## monoclinic HfO2 (P21/c), Ni on Hf's site, charge +2, spin 1, about C1 symmetry
DD-PBE0 on HSE06 geometries results
remark: a lower, rearranged state exists
net spin on all the Hf atoms: -0.05 electrons
net spin on all the Ni atoms: -0.04 electrons
net spin on all the O atoms: 2.09 electrons

## zircon-type HfSiO<sub>4</sub>, silicon on the hafnium site (Si<sub>Hf</sub>), net charge +2, spin quantum number 1, approx. C1 local symmetry
r²SCAN on HSE06 geometries results
remark: a lower, rearranged state exists
net spin on all the Hf atoms: -0.03 electrons
net spin on all the O atoms: 2.07 electrons
net spin on all the Si atoms: -0.04 electrons

## monoclinic ZrHfO<sub>4</sub> (Pc), titanium atom occupying a hafnium lattice site (Ti<sub>Hf</sub>), polar orthorhombic, layer-by-layer Hf/Zr ordering on (001), defect charge +1, total spin 1/2, defect point group ≈ C1
DD-PBE0 on HSE06 geometries results
remark: a lower, rearranged state exists
net spin on all the Hf atoms: -0.01 electrons
net spin on all the O atoms: 1.06 electrons
net spin on all the Ti atoms: -0.04 electrons
net spin on all the Zr atoms: -0.01 electrons

## Si, hafnium interstitial (Hf<sub>i</sub>), defect charge 0, total spin 1, approximate point group C3v
r²SCAN on HSE06 geometries results
remark: the ground state is unsure; sensitive to the k-mesh
net spin on all the Hf atoms: 0.46 electrons
net spin on all the Si atoms: 1.54 electrons